{"compound": "amorphous Co66B28C6", "method": "r2SCAN", "remark": "a learned potential made the glass", "density [g/cm³]": 7.912, "mean coordination": 11.5, "mean bond length [Å]": 2.324, "formation energy [eV/atom]": 0.0484}
{"compound": "amorphous As39Sb20S26.6Se14.3", "method": "a learned potential", "density [g/cm³]": 4.227, "number density [atoms/nm³]": 34.66, "mean coordination": 2.631}
{"compound": "non-crystalline Se0.52S0.31In0.17", "method": "r²SCAN+rVV10", "remark": "a learned potential made the glass", "density [g/cm³]": 4.153, "Young's modulus [GPa]": 19.9, "mean coordination": 2.77, "mean bond length [Å]": 2.484, "formation energy [eV/atom]": -0.171}
{"compound": "amorphous As50Ge15Se35", "method": "r2SCAN", "remark": "a learned potential made the glass", "static dielectric constant": 12.7}
{"compound": "non-crystalline silicon magnesium boron oxynitride (Si0.74Mg0.18B0.08O1.407N0.248)", "method": "r²SCAN+rVV10", "remark": "a learned potential made the glass", "density [g/cm³]": 2.512, "Young's modulus [GPa]": 96.2, "mean coordination of the cations": 4.03, "mean bond length [Å]": 1.715, "formation energy [eV/atom]": -2.60}
{"compound": "non-crystalline Te0.64Sb0.36", "method": "r²SCAN+rVV10", "remark": "a learned potential made the glass", "density [g/cm³]": 5.869, "Young's modulus [GPa]": 20.4, "formation energy [eV/atom]": 0.0137}
{"compound": "non-crystalline hafnium aluminum zirconium lanthanum oxynitride (Hf0.57Al0.23Zr0.13La0.07O1.536N0.209)", "method": "r2SCAN", "remark": "a learned potential made the glass", "static dielectric constant": 19.3}
{"compound": "amorphous Sn39Zn25Al24Zr12 oxide", "method": "r²SCAN with HSE06's shift", "remark": "a learned potential made the glass", "refractive index at 633 nm": 1.973}
{"compound": "non-crystalline Hf0.75Ti0.16Sr0.09O1.91", "method": "r2SCAN", "remark": "a learned potential made the glass", "static dielectric constant": 18.6}
{"compound": "non-crystalline Zn0.33Ge0.3In0.29Hf0.08O1.52", "method": "r²SCAN with HSE06's shift", "remark": "a learned potential made the glass", "refractive index at 633 nm": 1.957}
{"compound": "amorphous Si12S59Te29", "method": "r²SCAN with HSE06's shift", "remark": "a learned potential made the glass; this method failed a lab check: Tauc gap, between like materials", "computed Tauc gap [eV]": 0.983}
{"compound": "non-crystalline aluminum silicon boron oxynitride (Al0.47Si0.28B0.25O1.213N0.285)", "method": "r2SCAN", "remark": "a learned potential made the glass", "static dielectric constant": 6.30}